Simulation summary

Mg4CuGa in I422
functional: PET-OMat-S (machine-learned potential)
volume: 19 Å³/atom